Computed values

Q: What does r²SCAN give for a Zn atom (bonded to 4 O; 3.74 Å from the defect) at an O vacancy holding one H (charge +1; as H on metal; the missing O was bonded to 1 In, 1 Ga and 1 Zn; nearest metals Ga at 1.8 Å, Zn at 2.1 Å, In at 2.4 Å, Zn at 3.0 Å and Ga at 3.5 Å) in a-InGaZnO4 (remark: such values missed their lab check; a learned potential made the glass; includes a lasting rearrangement of the glass)?
A: The C_Q (e²qQ/h) of ⁶⁷Zn is -16.2 MHz and the asymmetry parameter η of the electric field gradient tensor is 0.51.